Calculated properties

We ran PET-OMat-S (machine-learned potential) on tetragonal Ga2AlAs3 in I-4m2 (+2.4% biaxial strain in the (001) plane) and found that its strain energy per atom is 8.603 meV/atom and its mean in-plane stress σ∥ (positive = tensile) is 2.335 GPa. When orthorhombic Ti3Nb2Ru3 in Cmmm (+4.5% shear strain between [010] and [100]) is calculated with PET-MAD-S 1.6 (machine-learned potential), the strain energy per atom is 6.317 meV/atom and the shear stress σs is 2.869 GPa. We ran MACE-MPA-0 (machine-learned potential) on V3Al2C2N3 in R3m (-3% biaxial strain in the (10-10) plane, other dimensions held) and found that its strain energy per atom is 32.00 meV/atom and its mean in-plane stress σ∥ (positive = tensile) is -21.09 GPa. When monoclinic Pd2TeSeO6 in Cm (+2% uniaxial strain along [010], other dimensions held) is calculated with rVV10, the strain energy per atom is 2.581 meV/atom and the uniaxial stress (tension positive) is 2.659 GPa. When rhombohedral Hg4SSe2Te in R3m (-1.5% biaxial strain in the (10-10) plane) is calculated with Stillinger-Weber (force field), the strain energy per atom is 2.999 meV/atom and the mean in-plane stress σ∥ (positive = tensile) is -1.124 GPa. When orthorhombic Ge3SeTe2 in Pmmn (+1% biaxial strain in the (100) plane) is calculated with MACE-MPA-0 (machine-learned potential), the strain energy per atom is 1.221 meV/atom and the mean in-plane stress σ∥ (positive = tensile) is 0.745 GPa. When MgScAlTe4 in I-4 (+0.5% uniaxial strain along [110]) is calculated with r²SCAN, the strain energy per atom is 0.093 meV/atom and the uniaxial stress (tension positive) is 0.183 GPa. We ran MACE-MPA-0 (machine-learned potential) on tetragonal MnFeGe2 in P4/mmm (-0.75% biaxial strain in the (100) plane) and found that its strain energy per atom is 0.674 meV/atom and its mean in-plane stress σ∥ (positive = tensile) is -1.221 GPa. When monoclinic MoRu6 in C2/m (-0.8% biaxial strain in the (001) plane) is calculated with GFN1-xTB (tight binding), the strain energy per atom is 1.824 meV/atom and the mean in-plane stress σ∥ (positive = tensile) is -2.309 GPa. When triclinic Ag5Al4 in P-1 (+1.5% uniaxial strain along [001], other dimensions held) is calculated with SevenNet-0 (machine-learned potential), the strain energy per atom is 1.314 meV/atom and the uniaxial stress (tension positive) is 1.613 GPa. When delafossite CuInO2 (-1.5% uniaxial strain along [1-100], other dimensions held) is calculated with LDA, the strain energy per atom is 1.775 meV/atom and the uniaxial stress (tension positive) is -2.872 GPa. We ran r²SCAN on trigonal LaAu2CdGa2 in P-3m1 (+3% uniaxial strain along [0001], other dimensions held) (remark: doubtful) and found that its strain energy per atom is 5.024 meV/atom. When orthorhombic TaRh3Co3Al in Amm2 (+0.75% shear strain between [001] and [010]) is calculated with MACE-MPA-0 (machine-learned potential), the strain energy per atom is 0.187 meV/atom and the shear stress σs is 0.606 GPa. We ran r²SCAN on rhombohedral Zr4N3 in R3m (-0.8% biaxial strain in the (0001) plane) and found that its strain energy per atom is 2.281 meV/atom and its mean in-plane stress σ∥ (positive = tensile) is -3.375 GPa. When trigonal Hf2Sn3S4Se6 in P3m1 (+1.5% biaxial strain in the (0001) plane) is calculated with PET-OMat-S+D3(BJ) (machine-learned potential), the strain energy per atom is 4.246 meV/atom and the mean in-plane stress σ∥ (positive = tensile) is 1.857 GPa. We ran PBEsol on guanajuatite (Bi2Se3) (+1.5% biaxial strain in the (001) plane) and found that its strain energy per atom is 2.111 meV/atom and its mean in-plane stress σ∥ (positive = tensile) is 0.829 GPa. When tetragonal ScTiPd6 in P4/mmm (+1% biaxial strain in the (001) plane) is calculated with PET-OMat-S (machine-learned potential), the strain energy per atom is 1.882 meV/atom and the mean in-plane stress σ∥ (positive = tensile) is 1.878 GPa. We ran PET-OMat-S (machine-learned potential) on C14 TaCo2 in P6_3/mmc (+1% biaxial strain in the (0001) plane) and found that its strain energy per atom is 3.153 meV/atom and its mean in-plane stress σ∥ (positive = tensile) is 3.905 GPa. When tetragonal Nb12MoW3 in I4/mmm (-0.5% biaxial strain in the (001) plane) is calculated with MACE-MPA-0 (machine-learned potential), the strain energy per atom is 1.032 meV/atom and the mean in-plane stress σ∥ (positive = tensile) is -1.905 GPa. We ran MACE-MPA-0 (machine-learned potential) on triclinic CuZn2P2O8 in P-1 (-3.6% biaxial strain in the (100) plane, other dimensions held) and found that its strain energy per atom is 17.40 meV/atom and its mean in-plane stress σ∥ (positive = tensile) is -7.324 GPa. We ran MACE-MPA-0 (machine-learned potential) on monoclinic CoNiGeSi in Pm (+1% biaxial strain in the (001) plane, other dimensions held) and found that its strain energy per atom is 2.860 meV/atom and its mean in-plane stress σ∥ (positive = tensile) is 3.547 GPa. We ran EAM (force field) on orthorhombic Co10NiPtAl4 in Imm2 (-4.5% uniaxial strain along [100], other dimensions held) and found that its strain energy per atom is 16.31 meV/atom and its uniaxial stress (tension positive) is -10.01 GPa. When trigonal NbCr3Al2C2 in P3m1 (-1% biaxial strain in the (0001) plane) is calculated with r²SCAN, the strain energy per atom is 2.904 meV/atom and the mean in-plane stress σ∥ (positive = tensile) is -3.978 GPa. We ran MACE-MPA-0 (machine-learned potential) on trigonal IrAgCu2Al4 in P3m1 (+1.6% uniaxial strain along [0001]) and found that its strain energy per atom is 2.078 meV/atom and its uniaxial stress (tension positive) is 2.632 GPa. When monoclinic FeCo3Au3 in Cm (-1.5% uniaxial strain along [100]) is calculated with EAM (force field), the strain energy per atom is 0.315 meV/atom and the uniaxial stress (tension positive) is -0.450 GPa. We ran PET-OMat-S (machine-learned potential) on trigonal Ce2AgAuSi2 in P3m1 (-4.5% uniaxial strain along [1-100], other dimensions held) and found that its strain energy per atom is 23.48 meV/atom and its uniaxial stress (tension positive) is -7.929 GPa. We ran PET-OMat-S (machine-learned potential) on Heusler MnCo2Si in Fm-3m (+1.2% biaxial strain in the (001) plane) and found that its strain energy per atom is 2.377 meV/atom and its mean in-plane stress σ∥ (positive = tensile) is 2.944 GPa. We ran PET-OMat-S (machine-learned potential) on orthorhombic YLu2Sc3Pd6 in Immm (-0.5% uniaxial strain along [001]) and found that its strain energy per atom is 0.120 meV/atom and its uniaxial stress (tension positive) is -0.399 GPa. When monoclinic W2TiS5Te in Cm (+0.5% biaxial strain in the (001) plane) is calculated with PET-OMat-S+D3(BJ) (machine-learned potential), the strain energy per atom is 0.322 meV/atom and the mean in-plane stress σ∥ (positive = tensile) is 0.524 GPa. When monoclinic In5Sn2 in C2/m (+1.5% uniaxial strain along [100], other dimensions held) is calculated with MACE-MPA-0 (machine-learned potential) (remark: doubtful: it relaxed to a cell whose proportions differ from the given one's by over 8%), the strain energy per atom is 0.776 meV/atom and the uniaxial stress (tension positive) is 0.581 GPa. We ran PET-OMat-S (machine-learned potential) on orthorhombic FeNi5 in Cmmm (+3% uniaxial strain along [001]) and found that its strain energy per atom is 5.023 meV/atom and its uniaxial stress (tension positive) is 5.036 GPa. We ran PBEsol on tetragonal Rb2TiBrCl5 in I4mm (+2.25% uniaxial strain along [110]) and found that its strain energy per atom is 0.573 meV/atom and its uniaxial stress (tension positive) is 0.306 GPa.